Calculated properties

orthorhombic RbSe in #71 by mBEEF (remark: doubtful: it includes the strain energy of another functional's geometry) => energy of formation -1.1 eV per atom
trigonal Ta3C2 in #164 by DFT (PBEsol) => energy of formation -0.6 eV per atom
tetragonal BaFe2PAs in #107, uniaxial [100] strain of +0.75% by HSE06 hybrid DFT => density of states within about 0.2 eV of the Fermi level 0.287 states/eV per atom
rhombohedral Mg7Se2Te5 in #160 by r2SCAN meta-GGA => volume 32 Å³ per atom
RbHgBiBr3Cl3 in P1 by r²SCANh => computed band gap 3.7 eV
orthorhombic titania (TiO2) in #59 by MACE-MPA-0+D3(BJ) (machine-learned potential) => energy of formation -3.2 eV per atom [experiment: TiO2 (rutile, P42/mnm): formation enthalpy = -944 kJ/mol (298 K)]
tetragonal Ca2YZn3 in #123 by PET-MAD-S 1.6 (machine-learned potential) => volume 24 Å³ per atom
CdPt2Si2 in C2/m by PET-OMAD-S (machine-learned potential) => bulk modulus 140 GPa
monoclinic CsVS2 in #15 by MS-PBEl (remark: doubtful: it includes the strain energy of another functional's geometry) => energy of formation -1.1 eV per atom
rhombohedral CdZnTe2 in #160 by PBEsol on HSE06 bands+SOC (remark: doubtful) => electron mobility at 300 K (mean over directions) 1101 cm²/(V s), electron mobility at 300 K (in the basal plane) 1110 cm²/(V s), electron mobility at 300 K (along c) 1084 cm²/(V s), hole mobility at 300 K (mean over directions) 140.1 cm²/(V s), hole mobility at 300 K (in the basal plane) 177.0 cm²/(V s), hole mobility at 300 K (along c) 66.42 cm²/(V s)
CsClI6 in R-3m by HSE12 => computed smallest direct gap 2.418 eV
orthorhombic Cs2PdSe2 in #71 by DFT (PBEsol) => computed smallest direct gap 1.296 eV
monoclinic BaSrSn2S4 in #10, using the BaSrSn2Se4 cell parameters by DFT (PBEsol) (remark: doubtful) => mean electronic relative permittivity 7.935, long-wavelength refractive index (mean over directions) 2.817
tetragonal Co5Al4Ge in #123, uniaxial [001] strain of -0.5% by r²SCAN+rVV10 => computed band gap 0.0 eV
rhombohedral LuInSe2 in #166 by AK13 => computed smallest direct gap 2.413 eV
NaCd2AlSe4 in I-4, at 2 GPa by GW (G₀W₀@r²SCAN) => computed smallest direct gap 2.920 eV
tetragonal WTaNbRu3 in #99 by HSE06 hybrid DFT (remark: doubtful: it includes the strain energy of another functional's geometry) => energy of formation -0.2 eV per atom
orthorhombic La2AuAg3 in #25, at 1 GPa by DFT (PBEsol) => volume 23 Å³ per atom
CsNaH2 in R3m by PBEsol+D4 => bulk modulus 15 GPa
tetragonal MoNb2CN2 in #139 by PET-MAD-S 1.6 (machine-learned potential) => elastic constant C11 365.3 GPa, elastic constant C12 374.8 GPa, elastic constant C13 119.8 GPa, elastic constant C33 421.7 GPa, elastic constant C44 84.54 GPa
monoclinic ZnCdHgAsI3 in #6 by r²SCAN+D3(BJ) (remark: doubtful: it includes the strain energy of another functional's geometry) => energy of formation -0.6 eV per atom
rhombohedral ScNiF6 in #148 by DFT (PBEsol) (remark: doubtful) => energy of formation -2.7 eV per atom
cubic YCo4Ga in #216, uniaxial [001] strain of -2% by r2SCAN meta-GGA => volume 14 Å³ per atom
tetragonal ZrZnAg in #107 by AM05 => volume 17 Å³ per atom
orthorhombic WCoCu in #44 by r2SCAN meta-GGA => density 13.72 g/cm³, mean distance to the nearest neighbour 2.536 Å, lattice constant a 2.642 Å, lattice constant b 3.649 Å, lattice constant c 7.692 Å, mean distance from the Cu site to its 12 nearest neighbours 2.596 Å
tetragonal CdHg2SeTe2 in #119 by PET-OMAD-S (machine-learned potential) => lowest optical phonon at the zone centre (negative if imaginary) 23.53 cm⁻¹
trigonal Ba2OsO6 in #164 by optB86b-vdW => computed band gap 1.1 eV
Ba2Ga2TaNbO10 in P-1 by r2SCAN meta-GGA => longest distance from Nb to its first shell of neighbours 2.020 Å
tetragonal LuNiSiN in #129 by DFT (PBEsol) => energy of formation -1.2 eV per atom
SnGeSi4 in P3m1 by r2SCAN meta-GGA => mean electron mass 0.28 electron masses
trigonal HgZn3S4 in #156 by DFT (PBEsol) (remark: without LO-TO splitting) => top optical phonon 338 cm⁻¹
monoclinic AsSeI in #11 by HSE06+D3(BJ) => computed band gap 1.6 eV